| compound | symmetry | system | functional | remark | result | observed |
|---|---|---|---|---|---|---|
| RuOsSi2 (ruthenium osmium silicide) | No. 225 | temperature: 1600 | PET-MAD corrected by r²SCAN | - | difference between the largest and the smallest expansion along the cell's axes, from 300 K to 1600 K, in dynamics under a potential corrected by DFT 0.0 10⁻⁶/K | - |
| CaPdAs (calcium palladium arsenide) | No. 109 | (116) face | r²SCAN | on the Pd side of (116), next to Pd | barrier to splitting adsorbed H2 in r2SCAN 0.04 eV; transition-state energy for splitting H2 in r2SCAN -0.21 eV | - |
| Sc11V8C19 | R3m | interstitial H | r²SCAN | - | binding energy of one added H atom 1.46 eV; volume that one added H atom takes up 0.7 Å³; change of the cell's net moment with one H atom added -0.46 μB | - |
| CeNb3O9 (cerium niobium oxide) | No. 33 | - | HSE06 | - | calculated least direct gap 1.78 eV | - |
| Ti3ZnC2 MAX phase | - | - | r²SCAN | - | density 5.14 g/cm³; energy above competing phases 30 meV/atom; cohesive energy 5.89 eV/atom; states at Fermi level 0.33 per eV per atom | - |
| HfAs2O7 | No. 14 | - | r²SCAN | - | shear modulus 28 GPa; Young's modulus 57 GPa | - |
| TiO2 (titanium oxide) | No. 60 | - | r²SCAN | - | shear modulus 112 GPa; Young's modulus 287 GPa | TiO2 (phase not stated): Young's modulus 276 GPa; TiO2 (rutile, P42/mnm): shear modulus 113.1 GPa |
| Sc2O2Se | No. 194 | - | r²SCAN+rVV10 | - | volume 14 Å³ per atom | - |
| ordered In0.5Al0.5P (130) surface | No. 26 | - | r²SCAN+rVV10 | - | surface energy 0.9 J/m² | - |
| PdRhTe2 | P-3m1 | - | r²SCAN+rVV10 | - | density 9.33 g/cm³; energy above competing phases 51 meV/atom; cohesive energy 4.19 eV/atom; states at Fermi level 0.53 per eV per atom | - |
| GaAl2Se3 | P-3c1 | - | r²SCAN+D4 | - | density 3.99 g/cm³; energy above competing phases 43 meV/atom | - |
| LaY3Ge3 | R3c | - | r²SCAN | - | calculated band gap 0.0 eV | - |
| Hf12Pb5B6Bi4 | P-62m | - | PBEsol | - | bulk modulus 76 GPa | - |
| Ba2NiF6 (barium nickel fluoride) | No. 139 | - | r²SCAN+U+rVV10 | - | largest atomic moment 1.71 μB; magnetisation 0.00 T; lead of parallel spins over the best other order -51 meV per magnetic atom | ordered moment 1.9 μB (tetragonal, for Ni, 4.2 K) |
| Sc3Ge2Te | Pmmn | - | r²SCAN+rVV10 | - | volume 21 Å³ per atom | - |
| BeWO4 (beryllium tungsten oxide) | No. 152 | - | HSE06 | - | calculated band gap 6.5 eV | - |